Calculated properties

## monoclinic Zn3Se2S (Cc), fluorine atom occupying a selenium lattice site, site 4a at 0.38 0.25 0.63
r²SCAN with HSE06 band edges results
(+/-) level relative to the valence band maximum: 2.09 eV
(+/-) level's depth below the conduction band minimum: 0.58 eV

## cubic BeCd3Te4 (P-43m), tellurium-on-cadmium antisite defect
HSE results
(2+/+) level relative to the valence band maximum: 0.24 eV
(2+/+) level's depth below the conduction band minimum: 1.86 eV
(+/0) level relative to the valence band maximum: 0.47 eV
donor ionization energy (+/0): 1.63 eV
(0/2-) level relative to the valence band maximum: 1.46 eV
(0/2-) level's depth below the conduction band minimum: 0.64 eV

## monoclinic IrSbAs (P2_1/c), silicon atom occupying an arsenic lattice site
HSE results
acceptor ionization energy (0/-): 0.00 eV
(0/-) level's depth below the conduction band minimum: 1.27 eV

## WMo3Se8 (P-6m2), Mo vacancy, site 2h at 1/3 2/3 0.25
r²SCAN+rVV10 with HSE06 band edges results
acceptor ionization energy (0/-): 0.37 eV
(0/-) level's depth below the conduction band minimum: 1.01 eV

## beta-Li3BN2, cerium atom occupying a lithium lattice site, site 4e at 0.25 0.52 0.5
r²SCAN with HSE06 band edges results
remark: further charges may be stable
(3+/2+) level relative to the valence band maximum: 0.63 eV
(3+/2+) level's depth below the conduction band minimum: 4.07 eV
(2+/+) level relative to the valence band maximum: 3.17 eV
(2+/+) level's depth below the conduction band minimum: 1.53 eV
(+/0) level relative to the valence band maximum: 3.48 eV
donor ionization energy (+/0): 1.23 eV

## monoclinic Bi2Sr4O9 (P2_1/c), nitrogen atom occupying an oxygen lattice site, site 4e at 0.23 0.54 0.47
HSE results
(3+/2+) level relative to the valence band maximum: 0.66 eV
(3+/2+) level's depth below the conduction band minimum: 1.70 eV

## monoclinic Rb2GeS3 (C2/m), nitrogen atom occupying a sulfur lattice site, site 4g at 0 0.26 0
r²SCAN+rVV10 with HSE06 band edges results
(2+/+) level relative to the valence band maximum: 0.11 eV
(2+/+) level's depth below the conduction band minimum: 3.28 eV
(+/0) level relative to the valence band maximum: 0.23 eV
donor ionization energy (+/0): 3.17 eV
acceptor ionization energy (0/-): 1.68 eV
(0/-) level's depth below the conduction band minimum: 1.71 eV

## orthorhombic CdGeN2 (Pna2_1), aluminum atom occupying a germanium lattice site
HSE results
remark: further charges may be stable
acceptor ionization energy (0/-): 0.53 eV
(0/-) level's depth below the conduction band minimum: 1.73 eV